compound & space group & case & functional & remark & result \\
\hline
ferroelectric orthorhombic HfO$_{2}$ & - & $\mathrm{La_{Hf}}$-$\mathrm{Zr_{Hf}}$ associate & PBE0 & the host may rearrange around La_Hf–Zr_Hf(+2); the host may rearrange around La_Hf(+2) & complex binding energy (($\mathrm{La_{Hf}}$–$\mathrm{Zr_{Hf}}$)$^{2+}$ from $\mathrm{La_{Hf}}^{2+}$ + $\mathrm{Zr_{Hf}}^{0}$, positive = bound) 0.01 eV \\
monoclinic ZrO2 & P21/c & Ga on Zr's site next to Ti on Zr's site & PBE0 & - & complex binding energy (($\mathrm{Ga_{Zr}}$–$\mathrm{Ti_{Zr}}$)$^{0}$ from $\mathrm{Ga_{Zr}}^{0}$ + $\mathrm{Ti_{Zr}}^{0}$, positive = bound) 0.18 eV; complex binding energy (($\mathrm{Ga_{Zr}}$–$\mathrm{Ti_{Zr}}$)$^{-}$ from $\mathrm{Ga_{Zr}}^{-}$ + $\mathrm{Ti_{Zr}}^{0}$, positive = bound) 0.14 eV; complex binding energy (($\mathrm{Ga_{Zr}}$–$\mathrm{Ti_{Zr}}$)$^{2-}$ from $\mathrm{Ga_{Zr}}^{-}$ + $\mathrm{Ti_{Zr}}^{-}$, positive = bound) -0.10 eV; complex binding energy (($\mathrm{Ga_{Zr}}$–$\mathrm{Ti_{Zr}}$)$^{3-}$ from $\mathrm{Ga_{Zr}}^{-}$ + $\mathrm{Ti_{Zr}}^{2-}$, positive = bound) -0.16 eV \\